First-principles data

wurtzite Al₀.₈₆Sc₀.₁₄N(0001) film sandwiched between two Ir(111) electrodes under short-circuit boundary conditions, single-domain ordered alloy film of 8 cation planes, less abundant cation in zigzag chains, atomically sharp contacts to fcc iridium strained to the film, first plane at the interface P points away from by r2SCAN+rVV10 (remark: not checked against measurements) => out-of-plane polar shift between the cation and anion sublattices at cation layer 1 0.51 Å, out-of-plane polar shift between the cation and anion sublattices at cation layer 2 0.57 Å, out-of-plane polar shift between the cation and anion sublattices at cation layer 3 0.56 Å, out-of-plane polar shift between the cation and anion sublattices at cation layer 4 0.56 Å, out-of-plane polar shift between the cation and anion sublattices at cation layer 5 0.56 Å, out-of-plane polar shift between the cation and anion sublattices at cation layer 6 0.56 Å
(0001)-oriented wurtzite Al₀.₈₆Sc₀.₁₄N between short-circuited nitrogen-terminated VN(111) electrodes, 8-cation-plane alloy film, zigzag-chain minority-cation order, VN (rock salt) strained to match, abrupt contacts, single-domain state, planes indexed from the contact P points away from by r2SCAN+rVV10 (remark: not checked against measurements; an electrode reconstructed) => out-of-plane polar shift between the cation and anion sublattices at cation layer 1 0.52 Å, out-of-plane polar shift between the cation and anion sublattices at cation layer 2 0.55 Å, out-of-plane polar shift between the cation and anion sublattices at cation layer 3 0.56 Å, out-of-plane polar shift between the cation and anion sublattices at cation layer 4 0.56 Å, out-of-plane polar shift between the cation and anion sublattices at cation layer 5 0.56 Å, out-of-plane polar shift between the cation and anion sublattices at cation layer 6 0.56 Å
tetragonal P4mm PbTiO₃(001) ferroelectric capacitor with Pt(001) electrodes under short-circuit boundary conditions, 17 cation planes thick, ending in TiO2, fcc Pt strained to fit the film, abrupt single-domain model, with Al in place of all the outermost cations at its top interface, polarized toward the top interface, reached by spontaneous reversal from the opposite polarity, planes counted from the interface that the polarization points away from by r2SCAN+rVV10 (remark: not checked against measurements) => out-of-plane polar shift between the cation and anion sublattices at cation layer 1 0.23 Å, out-of-plane polar shift between the cation and anion sublattices at cation layer 2 0.35 Å, out-of-plane polar shift between the cation and anion sublattices at cation layer 3 0.29 Å, out-of-plane polar shift between the cation and anion sublattices at cation layer 4 0.36 Å, out-of-plane polar shift between the cation and anion sublattices at cation layer 5 0.28 Å, out-of-plane polar shift between the cation and anion sublattices at cation layer 6 0.36 Å
a shorted capacitor of polar (Pca21) Hf0.5Zr0.5O2 (111) between Pt(111) electrodes, 6 cation planes thick, ordered alloy, fcc Pt strained to fit the film, abrupt single-domain model, polarization counted from cubic fluorite, polarized from bottom to top, with one O vacancy just above cation plane 5 from the bottom (by its place in the cubic fluorite), on a site that is threefold in the bulk, one per 45 Å², neutral cell, planes counted from the interface that the polarization points away from by r2SCAN+rVV10 (remark: not checked against measurements; an electrode reconstructed; the vacancy moved to another sort of site, and these values are for that one) => out-of-plane polar shift between the cation and anion sublattices at cation layer 1 0.12 Å, out-of-plane polar shift between the cation and anion sublattices at cation layer 2 0.16 Å, out-of-plane polar shift between the cation and anion sublattices at cation layer 3 0.16 Å, out-of-plane polar shift between the cation and anion sublattices at cation layer 4 0.16 Å, out-of-plane polar shift between the cation and anion sublattices at cation layer 5 0.16 Å, out-of-plane polar shift between the cation and anion sublattices at cation layer 6 0.30 Å
shorted capacitor of tetragonal (P4mm) BaTiO3 (001) on SrO-ended SrRuO3(001) and under TiN(001), 17 cation planes thick, ending in TiO2, cubic perovskite SrRuO3 and rock-salt TiN strained to fit the film, abrupt single-domain model, polarized away from the top interface, planes counted from the interface that the polarization points away from by r2SCAN+rVV10 (remark: not checked against measurements; the top electrode is strained by up to 6.1%) => out-of-plane polar shift between the cation and anion sublattices at cation layer 1 0.14 Å, out-of-plane polar shift between the cation and anion sublattices at cation layer 2 0.12 Å, out-of-plane polar shift between the cation and anion sublattices at cation layer 3 0.14 Å, out-of-plane polar shift between the cation and anion sublattices at cation layer 4 0.13 Å, out-of-plane polar shift between the cation and anion sublattices at cation layer 5 0.14 Å, out-of-plane polar shift between the cation and anion sublattices at cation layer 6 0.13 Å
wurtzite AlN(0001) film sandwiched between two W(110) electrodes under short-circuit boundary conditions, 8 cation planes thick, bcc W strained to fit the film, abrupt single-domain model, polarized from bottom to top, with one N vacancy in the layer of cation plane 2 from the bottom, one per 42 Å², neutral cell, planes counted from the interface that the polarization points away from by r2SCAN+rVV10 (remark: not checked against measurements) => out-of-plane polar shift between the cation and anion sublattices at cation layer 1 0.45 Å, out-of-plane polar shift between the cation and anion sublattices at cation layer 3 0.60 Å, out-of-plane polar shift between the cation and anion sublattices at cation layer 4 0.61 Å, out-of-plane polar shift between the cation and anion sublattices at cation layer 5 0.60 Å, out-of-plane polar shift between the cation and anion sublattices at cation layer 6 0.60 Å, out-of-plane polar shift between the cation and anion sublattices at cation layer 7 0.61 Å
a shorted capacitor of wurtzite Al0.67Sc0.33N (0001) between Ru(0001) electrodes, 8 cation planes thick, ordered alloy with zigzag chains of the rarer cation, hcp Ru strained to fit the film, abrupt single-domain model, with 1 N added for each outermost cation at its top interface, polarized away from the top interface, planes counted from the interface that the polarization points away from by r2SCAN+rVV10 (remark: not checked against measurements) => out-of-plane polar shift between the cation and anion sublattices at cation layer 1 0.40 Å, out-of-plane polar shift between the cation and anion sublattices at cation layer 2 0.48 Å, out-of-plane polar shift between the cation and anion sublattices at cation layer 3 0.48 Å, out-of-plane polar shift between the cation and anion sublattices at cation layer 4 0.47 Å, out-of-plane polar shift between the cation and anion sublattices at cation layer 5 0.47 Å, out-of-plane polar shift between the cation and anion sublattices at cation layer 6 0.47 Å